First-principles data

layered hexagonal (held flat) GaN with Sc on 16.7% of the cation sites (stress-free, one quasi-random Ga40Sc8N48 cell) was studied in r²SCAN+rVV10, where its a-axis lattice constant equals 3.377 angstrom and its lattice parameter c equals 4.607 angstrom. a water interstitial (H2O or 2 OH) in amorphous In-Ga-Zn oxide of atomic ratio In:Ga:Zn = 4:2:3 (at a site beside a void where it rests at charge 0 as two hydroxyls, with O bonded to In at 2.21 Å, In at 2.24 Å, Zn at 2.44 Å, and O bonded to In at 2.17 Å, In at 2.21 Å, Fermi level at the conduction band minimum, against water vapour) was studied in DD-PBE0 (remark: a learned potential made the glass; not checked against measurements, and a related check on crystals missed; without dispersion; one site in one model), where its defect formation energy, q = 0 equals -1.03 eV. The reaction HBr(g) → HBr(surface, split or whole) on initially bare Ge(100), with buckled dimers (p(2×2)), after adsorbing 0.8 HBr per nm² (1.28 nm² cell) was studied in rev-vdW-DF2//r²SCAN+rVV10 (remark: r2SCAN+rVV10 missed its lab check on metals), where its cumulative average reaction energy up to this coverage, starting from zero equals -1.77 eV. CH2NH2* → CH2NH* + H* on Mo(110) was studied in r²SCAN+rVV10//rev-vdW-DF2 (remark: the same calculation in rev-vdW-DF2 missed its lab check), where its ETS − EIS, with the adsorbed reactant as initial state equals 0.91 eV. Within RPBE//r²SCAN+rVV10, the reaction SiCl3CH3(g) → SiCl2CH3* + Cl* (dissociative adsorption) at two neighbouring top atoms (bare Si and bare Si) on otherwise hydrogen-covered 4H-SiC(0001) (surface cell area 0.98 nm²) (remark: r2SCAN+rVV10 missed its lab check on barriers; a spin crossing wasn't calculated) is found to have a reverse activation barrier Ea(rev) of 2.03 eV. ZrRhGe [Pnma, no. 62] (at the r2SCAN equilibrium geometry, lattice constants ordered b < a < c) was studied in r²SCAN + Boltzmann transport with a constant mean free path (remark: this method missed its lab check; the bands' parts of the mean Hall coefficient nearly cancel, so unequal scattering could change even its sign), where its ordinary RH (B ∥ a, B → 0, 295 K) equals -1.24 ×10⁻¹⁰ m³/C, its ordinary RH (B ∥ b, B → 0, 295 K) equals 1.93 ×10⁻¹⁰ m³/C, its low-field ordinary Hall coefficient RH at 295 K for B ∥ c equals 1.70 ×10⁻¹⁰ m³/C and its directionally averaged low-field Hall coefficient R0 at T = 295 K equals 0.797 ×10⁻¹⁰ m³/C. Within a collision-limit estimate on ωB97M(2)//PBE0-D3(BJ), the gas-phase reaction RuO3 → RuO2 + O (remark: not checked against measurements) is found to have an upper limit of log10 k∞ (k∞ in s⁻¹) at 200 °C of -32.0, an upper limit of log10 k∞ (k∞ in s⁻¹) at 300 °C of -23.4 and an upper limit of log10 k∞ (k∞ in s⁻¹) at 400 °C of -17.3. Within PBE0-D3(BJ)//ωB97X-D3(BJ), the gas-phase dissociative electron attachment e⁻ + Zn(OH)(dmap) → Zn(dmap) + OH⁻ (dmap: 1-dimethylamino-2-propoxo) (remark: not checked against measurements) is found to have a thermochemical threshold at 0 K of 2.60 eV. a cluster of 4 Ag atoms on the bare TaC(100) surface (adsorption only, no surface reaction) was studied in RPBE (remark: the same calculation in r2SCAN+rVV10 missed its lab check), where its energy of the heaped or upright form less the flat-lying form equals 0.37 eV. A vacancy of O next to interstitial H in monoclinic ZrO2 [P21/c] (charge +1, at a 3-fold site of O, C1 symmetry, local vibrational mode: the highest of 2) was studied in RPBE at r²SCAN's lattice (remark: the H fills the vacancy), where its harmonic vibrational frequency equals 1319 cm^-1. Within TASK, CaPd2P2 [I4/mmm] (remark: not checked against measurements) is found to have a ballistic conductance per unit area across the (001) plane of 0.655 ×10¹⁵ S/m², a ballistic conductance per unit area across the (100) plane of 0.484 ×10¹⁵ S/m², a ballistic conductance per unit area across the (110) plane of 0.496 ×10¹⁵ S/m², a ballistic conductance per unit area across the (101) plane of 0.533 ×10¹⁵ S/m², a ballistic conductance per unit area across the (111) plane of 0.513 ×10¹⁵ S/m² and a ⟨G/A⟩ in the ballistic limit, averaged over all plane normals of 0.565 ×10¹⁵ S/m². Within transition-state theory on rev-vdW-DF2//r²SCAN+rVV10, the reaction O-H* + SiMe2(nBu)(NMe2) → O-SiMe2(nBu)* + HNMe2 (SiMe2(nBu)(NMe2) = butyl(dimethylamino)dimethylsilane) on amorphous SiO2 with 4.1×10¹⁴ OH/cm² (10 Pa gas pressure, 1.45 nm² cell) (remark: this method missed its lab check on sticking probabilities; one patch of a glass that a learned potential made; the slab has a lower form; with estimated vibrations) is found to have an activation energy for reaction out of the adsorbed state from the Arrhenius equation at 250 °C of 0.71 eV, a lg(k/s⁻¹) for the reaction starting from the adsorbed state, 250 °C of 5.0, a log10(k_−1/s⁻¹) for the reverse step at 250 °C of 6.5 and a log10 of the reaction probability at 250 °C of -4.0. Within PBE0-D3(BJ), the gas-phase reaction NbCl5(PH3) → NbCl5 + PH3 (remark: not checked against measurements) is found to have a bond dissociation enthalpy at 298 K of 61.9 kJ mol⁻¹ and an entropy of reaction at 298 K and 1 bar of 150 J/(mol K). gaseous CH3 (name: methyl radical) was studied in PBE0-D3(BJ)//ωB97X-D3(BJ) (remark: this method's mean absolute error is over its lab check's limit), where its electron affinity E(optimized neutral) − E(optimized anion) equals -0.07 eV. The Cr_B defect in zincblende BP [F-43m, no. 216] (defect conc. 1E20/cm3, q = +1, 2 unpaired e⁻, excl. free-carrier scattering) was studied in PBEsol (partly with r²SCAN force constants) + T-matrix and Boltzmann transport (remark: the same calculation in r2SCAN missed its lab check on dopants that give free carriers; leaves out scattering by the defect's spin or reorientation; from a small supercell, whose images affect the defect strongly), where its loss of lattice thermal conductivity (LTC) at 300 K equals 70 % and its added lattice thermal resistivity Δ(1/κL) at 300 K equals 4.8 m K/kW. Within r²SCAN-D4//ωB97X-D3(BJ), the TiCl(NH2)⁻ + NH2 channel of dissociative attachment to TiCl(NH2)2 in the gas phase (remark: not checked against measurements) is found to have a thermochemical threshold at 0 K of 3.34 eV. CCCCHO* → CCCCO* + H* on Ru(10-11) was studied in rev-vdW-DF2 (remark: not checked against measurements), where its ΔEr (each adsorbed species calculated separately) equals 0.14 eV. the reactant-side complex (gas-phase oxidative addition, RhCl(CO) + HCl → RhHCl2(CO)) (triplet state) was studied in PBE0-D3(BJ)//ωB97X-D3(BJ) (remark: not checked against measurements), where its H_rel (298 K, separated reactants as zero) equals -44.2 kJ mol⁻¹. free-standing 2H-WTe2 monolayer with an Te interstitial inside the layer was studied in HSE06 (remark: the same atoms are lower as another defect; such values missed their lab check), where its donor level (0/+) above Ev equals 0.44 eV, its donor ionization energy (0/+) equals 1.09 eV, its position of the +1/0 defect transition level relative to E_vac equals -4.56 eV, its acceptor ionization energy (−/0) equals 1.38 eV, its acceptor level (−/0) below Ec equals 0.15 eV and its position of the 0/-1 defect transition level relative to E_vac equals -3.62 eV. The reaction [C3H7O]* + MoO2Cl2 → Cl* + [C3H7O]MoO2Cl at a full inhibitor layer of isopropanol (bound by iPrOH + OH* → C3H7O* + H2O; 3.6 per nm²) on amorphous Al2O3 with 7.2×10¹⁴ OH/cm² (1.11 nm² surface unit cell) was studied in ωB97M-V//r²SCAN+rVV10 (remark: not checked against measurements; from a constrained structure, not a true saddle; one patch of a glass that a learned potential made; the constraint may raise the top; the slab has a lower form; the true top may be higher), where its transition-state energy relative to the separated reactants equals -0.13 eV and its energy barrier with respect to the adsorbed state equals 0.54 eV. the reaction in water of the HF2⁻ anion with the silicon nitride model compound Si(NH2)2F-NHSiH3 to break the Si–N bond (plus 2 explicit H2O, etchant conc. 1 M, proceeding associatively) was studied in ωB97M-V/SMD//B3LYP-D4 (remark: this method missed its lab check; probably overstates the barrier, as another protonated group would leave first; ωB97M-V's Si-N barriers are far below those from measured etch rates), where its ΔE‡_elec(gas) contribution to ΔG‡ (25 °C) equals 76.5 kJ mol⁻¹, its ΔΔG‡_solv (continuum model, 25 °C) equals -14.1 kJ mol⁻¹, its zero-point component ΔE_ZPE of the Gibbs activation energy at 25 °C equals -4.7 kJ mol⁻¹, its thermal enthalpy contribution to ΔG‡ at 25 °C equals -0.2 kJ mol⁻¹ and its activation entropy term −TΔS‡ at 25 °C equals 0.3 kJ mol⁻¹. the gas-phase reaction Ru(C6H6)(dmbd) → Ru(dmbd) + C6H6 (dmbd: 2,3-dimethylbutadiene) was studied in PBE0-D3(BJ) (remark: not checked against measurements), where its bond dissociation enthalpy at 298 K equals 295.1 kJ mol⁻¹ and its entropy of reaction at 298 K and 1 bar equals 181 J/(mol K). One H2 molecule in porous organosilicate glass (SiCOH) with a CH3:Si ratio of 2:3 (Si27C18O45H54 model) (most stable site in a single supercell, center 2.7 Å from the nearest unperturbed host atom, shortest guest–host distance d(H–H) = 2.56 Å) was studied in r²SCAN+rVV10 (remark: not checked against measurements; the glass is a bond-switching model), where its E_sol (vs. free gas, < 0 if bound) equals -0.08 eV and its zero-point correction to the dissolution energy equals 0.05 eV. Within PBEsol, the band of the symmetric N-H stretch of weakly hydrogen-bonded NH2 bonded to Si (one mode per cell) at the reacting site before the step N-H* + SiH2I2 → N-SiH2I* + HI on β-Si3N4(0001) with 6.0 NH2 and 6.0 NH per nm² (1.5 nm² cell) (remark: not checked against measurements) is found to have a per-cell infrared absorption intensity for light polarized normal to the surface of 2.6 km/mol.